According to HSE, a cobalt substitutional on cadmium in ordered Mg₀.₇₅Cd₀.₂₅Te (P4̄3m) (atomically ordered alloy) has a nearest-neighbor Co-Te distance (charge state 0) of 2.67 Å, a distance of the Co atom from the lattice site, charge 0 of 0.01 Å, a nearest-neighbor Co-Te distance (charge state -1) of 2.64 Å and a distance of the Co atom from the lattice site, charge -1 of 0.11 Å.